We ran LDA on a UBi2(100) slab in P4/nmm (slab thickness = 4.4 Å) (remark: not the ground state) and found that its net magnetic moment μ is 0.7 μB/atom.

We ran PBEsol on SrH2PbO2Br2 in Cm and found that its enthalpy of formation is -1.6 eV per atom.

We ran HISS on Hf-site In in Sr2HfPtO6 in C2/m (on 1 of 4 sublattice sites) (remark: doubtful) and found that its total spin magnetic moment of the cell is 1 μ_B.

We ran r2SCAN on a neutral Al monovacancy (next to 6 Al and 6 Ti) in Ti4WAl2C3 in R3m (40-atom cell, chemical potentials of the pure elements) and found that its defect formation energy is 3.2 eV.

When a neutral Mg vacancy (site 1 of 2) in MgHg2Te3 in P3m1 (48-atom cell, from the pure elements) is calculated with r2SCAN, the defect formation energy is 3.6 eV.

When Zr2VC in P63/mmc is calculated with r2SCAN, the N(E) within ~0.2 eV of E_F is 0.770 states/eV per atom, the degree of spin polarisation around E_F is -5.08 % and the largest local magnetic moment (spin contribution) is 1.933 μ_B.

When a neutral C vacancy in K2MgC2O6 in R-3m (44-atom cell) is calculated with PBEsol0, the calculated maximum gap around the Fermi energy is 2.389 eV, the calculated gap between the highest occupied and lowest unoccupied levels is 0.000 eV, the total spin magnetic moment of the cell is 4 μ_B and the largest local magnetic moment (spin contribution) is 1.251 μ_B.

When neutral Cs on the K site in Cs2KInBr4 in P2/m (32-atom supercell) is calculated with HSE06, the calculated maximum gap around the Fermi energy is 3.691 eV and the calculated gap between the highest occupied and lowest unoccupied levels is 3.691 eV.

We ran vdW-DF-cx on a (010) film of SrNiF4 (about 7 Å thick (on the ordered crystal's own axes)) (remark: not the ground state) and found that its CBM depth below vacuum is 4.8 eV.

When La2Al2SiGeO10 in C2 is calculated with HSE06, the enthalpy of formation is -3.1 eV per atom.

When Ti-site Zn (site 2 of 2) in TiAl3 in I4/mmm (12.5% Zn doping) is calculated with r2SCAN, the N(E) within ~0.4 eV of E_F is 0.334 states/eV per atom.

When Ir2Co3PtAl2 in Pmmm is calculated with r2SCAN (remark: doubtful), the mean atomic volume is 13 A^3/atom.

We ran HSE06 on a neutral Ac monovacancy in a sheet of AcFBrI (36-atom supercell) and found that its vertical distance between the top and bottom atoms is 5.050 Å, its average outward relaxation of the first-neighbor shell around the defect is 0.455 Å and its largest displacement of a host atom is 2.390 Å.

We ran mBEEF on Ba3La3YO9 in R3 (remark: doubtful: it includes the strain energy of another functional's geometry) and found that its enthalpy of formation is -3.4 eV per atom.

We ran MS0 on a neutral N monovacancy (site 4 of 4) in SrMg3SnN4 in Cm (27-atom cell, chemical potentials of the pure elements) (remark: doubtful: it includes the strain energy of another functional's geometry) and found that its defect formation energy is 2.6 eV.

We ran sX-LDA on a Sr2CuCrO3S(100) slab in P4/nmm (slab thickness = 9.7 Å) and found that its net magnetic moment μ is 0.4 μB/atom.

When P-site As (4-fold site) in UCuP2 in I4/mmm (5% As doping) is calculated with PBEsol, the N(E) within ~0.4 eV of E_F is 1.319 states/eV per atom, the degree of spin polarisation around E_F is 55.98 %, the total spin magnetic moment of the cell is 16.55 μ_B and the largest local magnetic moment (spin contribution) is 1.412 μ_B.

When a neutral Ti vacancy in TiCo4Al5 in P4/mmm (40-atom cell) is calculated with PBEsol, the N(E) within ~0.4 eV of E_F is 0.566 states/eV per atom.

When TiSi7C8 in Cm is calculated with r2SCAN, the calculated maximum gap around the Fermi energy is 1.888 eV and the calculated gap between the highest occupied and lowest unoccupied levels is 1.888 eV.

We ran HSE06 on MgSc5Cu6 in Immm and found that its N(E) within ~0.4 eV of E_F is 0.531 states/eV per atom.

We ran WC on AgAu7CuSn2 in Cm and found that its N(E) within ~0.4 eV of E_F is 0.317 states/eV per atom.

When a neutral O monovacancy (site 1 of 8) in HfTi3O8 in Cm (36-atom supercell) is calculated with WC (remark: doubtful: the moment doesn't fit the electron count, so bands are partly filled on this k-mesh), the total spin magnetic moment of the cell is 0.690 μ_B and the largest local magnetic moment (spin contribution) is 0.186 μ_B.

We ran HSE06 on Mg-site Cd (3-fold site) in Ca3Mg7Zn4 in C2/m (on 1 of 21 sublattice sites) and found that its energy of substitution is -0.3 eV.

When TbCo2B2 in I4/mmm is calculated with r2SCAN (remark: not the ground state), the N(E) within ~0.2 eV of E_F is 0.990 states/eV per atom, the degree of spin polarisation around E_F is -66.40 % and the largest local magnetic moment (spin contribution) is 5.903 μ_B.